Calculated properties

[r2SCAN+U] CrLiMnO4 [P3121]: maximum on-site magnetic moment = 2.72 Bohr magnetons, magnetization = 0.00 T, energy by which FM order is favored over the best competing order = -4 meV per magnetic atom
[r2SCAN+rVV10] Ag2CuO(SeO3) [P21/m]: density ρ = 6.54 g/cc, E_compound − E_competing phases = 90 meV/atom, cohesive energy of the solid = 3.63 eV per atom
[r2SCAN+rVV10] Te2Se2O3 [P21]: formation energy per atom = -0.69 eV per atom
[r2SCAN] N5SiW3 [P-62m]: volume = 12.4 Å3/atom
[HSEsol] Cs2HgSn [Cmcm]: formation energy per atom = -0.30 eV per atom
[r2SCAN+rVV10] ZrS2 (zirconium disulfide) [Fd-3m]: formation energy per atom = -1.79 eV per atom [expt.: ZrS2 (P-3m1): formation enthalpy -135.3 kcal/mol (298 K)]
[r2SCAN+rVV10] Ni2SiTe4 [R-3m]: density ρ = 7.08 g/cc, E_compound − E_competing phases = 36 meV/atom, cohesive energy of the solid = 3.73 eV per atom, total density of states (TDOS) at E_F = 0.55 per eV per atom
[r2SCAN] o-lutetium manganite: energy lowering from the most stable collinear to a spiral spin structure = 0.3 meV per magnetic atom